Calculated properties

Formula, Space group, Theory, Result
Ag3Al2V3O12, Ia-3d, DFT-HSE06, calculated band-gap energy 3.45 eV
Li₂Cr₂O₇ (lithium bichromate), #15, r2SCAN+rVV10, net spin moment 0.00 μB per atom